Computed values

Q: What does ωB97X-D3(BJ) give for the gas-phase ligand exchange Hf(N(CH3)2)3Cp + Si2H6 → HfH(N(CH3)2)2Cp + CH3N(CH3)SiH2SiH3?
A: The Hf-H distance (new bond in the first product) is 1.88 Å, the Hf-H Mayer bond order (new bond in the first product) is 0.98, the Hirshfeld charge on the Hf in the first product is 0.54 e, the Si-N distance (new bond in the second product) is 1.72 Å, the Si-N Mayer bond order (new bond in the second product) is 1.12 and the Hirshfeld charge on the Si at the reaction site in the second product is 0.26 e.